{"formula": "Ba4PoO6", "sg": "R-3c", "xc": "r2SCAN", "average Bader volume of Ba [Å3]": 24.8, "average Bader volume of Po [Å3]": 15.3, "average Bader volume of O [Å3]": 16.3}